## CaTiTeO6 (space group P312, No. 149), hydrogen interstitial (H_i), growth conditions giving the lowest defect formation energy
r²SCAN with HSE06 band edges results
energy of defect formation with the Fermi level at the gap centre: -0.33 eV

## Li2MgBr4 (space group Cmmm, No. 65), lithium-on-magnesium antisite (Li_Mg), growth conditions giving the lowest defect formation energy
r²SCAN with HSE06 band edges results
remark: further charges may be stable
energy of defect formation with the Fermi level at the gap centre: 0.02 eV

## Ta (space group Im-3m), dilute Bi solute
r²SCAN results
remark: it replaces Ta
ΔH_sol (elemental solute reference): 0.66 eV
solution energy E_sol at solute saturation: 0.66 eV
volume change: 5.9 Å³ per solute atom
E_bind of the solute with its most strongly bound neighboring vacancy: 0.53 eV

## platinum tetrafluoride (space group Cmce, No. 64)
r²SCAN+rVV10 results
geometric thickness of one layer (without vdW radii): 2.85 Å
d_interlayer (bulk): 4.65 Å
shortest distance between atoms in adjacent layers: 2.72 Å

## ScSe2 (space group C2/m), O on Se's site, site 4i at 0.19 0 0.72, in the growth that favours it most
r²SCAN with HSE06 band edges results
defect formation energy ΔHD,q (q = 0, EF = EV): 0.87 eV
defect formation energy ΔHD,q (q = -2, EF = EV): 3.20 eV

## YWN3 (space group P21/m, No. 11), nitrogen monovacancy (V_N), Wyckoff position 2e at (0.56, 0.25, 0.66), chemical potentials fixed by the host's decomposition products
r²SCAN with HSE06 band edges results
remark: further charges may be stable
defect formation energy ΔHD,q (q = +3, EF = EV): -2.98 eV
defect formation energy ΔHD,q (q = +2, EF = EV): -1.50 eV
defect formation energy ΔHD,q (q = +1, EF = EV): 0.09 eV

## Sr2ZnPdO5 (space group Cmc21, No. 36), zinc-on-palladium antisite (Zn_Pd)
r²SCAN with HSE06 band edges results
remark: further charges may be stable
unpaired-electron count n_unp at a net charge of 0: 0.00
unpaired-electron count n_unp at a net charge of -1: 1
unpaired-electron count n_unp at a net charge of -2: 0.00

## K3AlAs2 (space group P-1), Al vacancy, site 2i at 0.43 0.28 0.08, in the growth that favours it most
r²SCAN+rVV10 with HSE06 band edges results
remark: further charges may be stable
energy of defect formation with the Fermi level at the gap centre: 1.17 eV